Computed values

With HSE, we obtain for In$_2$Ga$_2$PSb$_3$ (space group P4mm, tetragonal) (remark: doubtful: the cells may differ in a second way, such as a distortion that only some of them made, so their differences needn't come from the stated change) an average DOS within approximately ±0.2 eV of the Fermi level of 0.420 states/eV per atom.

Calculations on Zr4PtGa (space group I422) with r²SCAN yield an average DOS within approximately ±0.2 eV of the Fermi level of 0.970 states/eV per atom.

Calculations on AgCuCoSn (space group Pmmm, orthorhombic) ([010]–[100] shear strain: +3%) with r²SCAN yield an average DOS within approximately ±0.2 eV of the Fermi level of 0.619 states/eV per atom, a mean carrier speed at the Fermi energy of 3.809 10⁵ m/s, a strain energy per atom of 3.602 meV/atom and a shear stress of 2.649 GPa.

With r²SCAN, we obtain for Ni$_8$Zn (space group I4/mmm, tetragonal) (-1% uniaxial deformation along [110]) an average DOS within approximately ±0.2 eV of the Fermi level of 1.146 states/eV per atom, a spin polarisation near the Fermi level of -70.34 % and a largest atomic spin magnetic moment of 0.614 μ_B.

With LDA+SOC, we obtain for Ce$_4$Pt$_3$Au (space group Pmm2, orthorhombic) (at the lattice parameters of La$_4$Pt$_3$Au) an average DOS within approximately ±0.2 eV of the Fermi level of 4.460 states/eV per atom, a largest atomic spin magnetic moment of 0.554 μ_B and a maximum on-site orbital magnetic moment (absolute value) of 0.661 μ_B.

Calculations on elemental silicon (space group R$\bar{3}$m, rhombohedral) with HISS+SOC (remark: doubtful: it relaxed to a cell whose proportions differ from the given one's by over 8%) yield an average DOS within approximately ±0.2 eV of the Fermi level of 0.360 states/eV per atom and a mean carrier speed at the Fermi energy of 17.51 10⁵ m/s.

With r²SCAN, we obtain for FePd$_2$Se$_2$ (space group Ibam, orthorhombic) (-0.8% uniaxial deformation along [010]) an average DOS within approximately ±0.2 eV of the Fermi level of 0.550 states/eV per atom, a spin polarisation near the Fermi level of 4.93 % and a largest atomic spin magnetic moment of 2.807 μ_B.

Calculations on VMo$_4$Sn (space group Cmmm, orthorhombic) (under an applied pressure of 6 GPa) with optB88-vdW yield an average DOS within approximately ±0.2 eV of the Fermi level of 0.988 states/eV per atom.

Calculations on Hf$_4$WN$_4$ (space group I4/m, tetragonal) ((100) biaxial strain, ε = +2.4%) with GGA-PBEsol yield an average DOS within approximately ±0.2 eV of the Fermi level of 0.197 states/eV per atom, a strain energy per atom of 22.51 meV/atom and a mean in-plane normal stress in the tension-positive convention of 12.02 GPa.

With r²SCAN, we obtain for AuAg$_6$ (space group R$\bar{3}$m, rhombohedral) (under an applied pressure of 10 GPa) an average DOS within approximately ±0.2 eV of the Fermi level of 0.256 states/eV per atom.

Calculations on YCu$_2$AlGa (space group I4mm, tetragonal) (under an applied pressure of 15 GPa) with GGA-PBEsol yield an average DOS within approximately ±0.2 eV of the Fermi level of 0.493 states/eV per atom.

With BEEF-vdW, we obtain for Ti$_2$PdRh$_5$ (space group I4/mmm, tetragonal) an average DOS within approximately ±0.2 eV of the Fermi level of 0.889 states/eV per atom.

Calculations on Ti$_2$ZrRuN$_4$ (space group P$\bar{6}$m2, hexagonal) with WC yield an average DOS within approximately ±0.2 eV of the Fermi level of 0.690 states/eV per atom.

With r²SCAN, we obtain for PbZnSe$_2$ (space group P4/mmm, tetragonal) an average DOS within approximately ±0.2 eV of the Fermi level of 0.297 states/eV per atom.

Calculations on A15 V$_3$Pb (space group Pm$\bar{3}$n, cubic) with GGA-PBEsol yield an average DOS within approximately ±0.2 eV of the Fermi level of 1.498 states/eV per atom.

Calculations on Cr3Si-type Nb$_3$Si ((111) biaxial strain, ε = -2.4%) with rSCAN yield an average DOS within approximately ±0.2 eV of the Fermi level of 1.163 states/eV per atom.

Calculations on CGeSi3 (space group C2/m) (at 16 GPa) with BLYP yield an average DOS within approximately ±0.2 eV of the Fermi level of 0.215 states/eV per atom.

With GGA-PBEsol, we obtain for KCoBr3 (space group P63/mmc) (no spin) an average DOS within approximately ±0.2 eV of the Fermi level of 1.076 states/eV per atom and a ΔE vs. the FM-initialized calculation of 368.6 meV per Co atom.

Calculations on Rb$_2$KHg$_3$Sb$_2$ (space group R$\bar{3}$m, rhombohedral) with GGA-PBEsol yield an average DOS within approximately ±0.2 eV of the Fermi level of 0.866 states/eV per atom.

Calculations on Cs2TaBr6 (space group P-3m1) with GGA-PBEsol yield an average DOS within approximately ±0.2 eV of the Fermi level of 1.001 states/eV per atom.

With HSE, we obtain for YPdAu$_4$ (space group F$\bar{4}$3m, cubic) an average DOS within approximately ±0.2 eV of the Fermi level of 0.480 states/eV per atom and a relative energy E$_{rel}$ (reference: R3m structure) of 54.33 meV/atom.

Calculations on hexagonal tungsten monocarbide (+2.4% uniaxial deformation along [1$\bar{1}$00]) with MN15-L yield an average DOS within approximately ±0.2 eV of the Fermi level of 0.134 states/eV per atom.

Calculations on Mn$_3$Co$_4$Pt$_3$ (space group P3m1, trigonal) with r²SCAN yield an average DOS within approximately ±0.2 eV of the Fermi level of 0.784 states/eV per atom, a spin polarisation near the Fermi level of 6.96 % and a largest atomic spin magnetic moment of 3.306 μ_B.

With GGA-PBEsol, we obtain for Sr$_2$CdAg$_4$Ga$_3$ (space group P$\bar{4}$m2, tetragonal) an average DOS within approximately ±0.2 eV of the Fermi level of 0.510 states/eV per atom.